DFT results

With transition-state theory on optB88-vdW//r²SCAN+rVV10, we obtain for the reaction HfCl4 → HfCl3* + Cl* at a full inhibitor layer of 1-hexene (bound by BuCHCH2 → C6H11* + ½ H2; 4.4 per nm²), less one molecule per cell, on bare Ru(0001) slab (1.57 nm² cell, gas at 10 Pa) (remark: not checked against measurements; from a constrained structure, not a true saddle; the inhibitors move aside, over an unknown barrier; the product can fall back, so it assumes a further step that takes 1 s; the top may be a constrained point on the way into the layer; with estimated vibrations) a log₁₀ of the net reaction rate per surface site (s⁻¹) at 150 °C, side reactions ignored of -2.7, a log₁₀ of the net reaction rate per surface site (s⁻¹) at 250 °C, side reactions ignored of -4.7 and a log₁₀ of the net reaction rate per surface site (s⁻¹) at 350 °C, side reactions ignored of -6.0. With transition-state theory on rev-vdW-DF2//r²SCAN+rVV10, we obtain for the reaction O-H* + Ru(tmm)(CO)3 → O-Ru(CO)3(tmm·H)* (Ru(tmm)(CO)3 = tricarbonyl(trimethylenemethane)ruthenium) at a full inhibitor layer of bis(dimethylamino)dimethylsilane (bound by SiMe2(NMe2)2 + H* → SiC4H12N* + C2H7N; 2.0 per nm²), less one molecule per cell, on amorphous MoO3 surface bearing 4.1 OH groups per square nanometer, a model of the native oxide on Mo metal (1.46 nm² cell, gas at 10 Pa) (remark: not checked against measurements; an unconfirmed saddle; one patch of a glass that a learned potential made; with estimated vibrations) a log₁₀ of the net reaction rate per surface site (s⁻¹) at 150 °C, side reactions ignored of -8.6, a log₁₀ of the net reaction rate per surface site (s⁻¹) at 250 °C, side reactions ignored of -7.2 and a log₁₀ of the net reaction rate per surface site (s⁻¹) at 350 °C, side reactions ignored of -6.3. Calculations on the reaction C4H12NSi* → CH3* + C3H9NSi* at a full inhibitor layer of bis(dimethylamino)dimethylsilane (bound by SiMe2(NMe2)2 → SiC4H12N* + C2H6N*; 1.3 per nm²) on bare W(110) slab (1.48 nm² cell) with transition-state theory on optB88-vdW//r²SCAN+rVV10 (remark: r2SCAN+rVV10 missed its lab check on layers' densities and losses; faster ways of decomposing weren't searched; the product can fall back, so it assumes a further step that takes 1 s; the products may lie far above their lowest places; with estimated vibrations) yield a log₁₀ of the net reaction rate per surface site (s⁻¹) at 150 °C, side reactions ignored of -5.7, a log₁₀ of the net reaction rate per surface site (s⁻¹) at 250 °C, side reactions ignored of -4.7, a log₁₀ of the net reaction rate per surface site (s⁻¹) at 350 °C, side reactions ignored of -4.1 and a log₁₀ of the net reaction rate per surface site (s⁻¹) at 450 °C, side reactions ignored of -3.6. With transition-state theory on r²SCAN+rVV10, we obtain for the reaction Ru(cymene)(chd) → C16H21Ru* + H* (by C-H scission, and then H2O leaves to the gas, taking the surface's OH with it; Ru(cymene)(chd) = (1,3-cyclohexadiene)(p-cymene)ruthenium) on Cu2O(100) with 5.6×10¹⁴ cm⁻² bridging OH (copper native oxide model) (1.43 nm² cell, gas at 10 Pa) (remark: this method missed its lab check on sticking probabilities; a lower path may exist; an upper limit; crowded by its periodic images) a log₁₀ of the net reaction rate per surface site (s⁻¹) at 150 °C, side reactions ignored of -4.5, a log₁₀ of the net reaction rate per surface site (s⁻¹) at 250 °C, side reactions ignored of -3.6, a log₁₀ of the net reaction rate per surface site (s⁻¹) at 350 °C, side reactions ignored of -3.3 and a log₁₀ of the net reaction rate per surface site (s⁻¹) at 450 °C, side reactions ignored of -3.1.